Within DD-PBE0 on HSE06 geometries, Cl on Si's site in diamond cubic Si [Fd-3m] (charge +2, spin 1/2, about C2v symmetry, nucleus: Si with 3 Si at 2.33 to 2.35 Å and 1 Cl at 2.47 Å, 4.42 Å from the atom with the most spin, mean of 2 alike) (remark: the isotropic part lacks core polarization) is found to have an isotropic ²⁹Si hyperfine coupling a of -12.6 MHz and an axial ²⁹Si hyperfine coupling b (A∥ = a + 2b) of -9.22 MHz.